r2SCAN+rVV10 gives LaZrN2 [Fd-3m] a heat of formation of -1.81 eV/atom.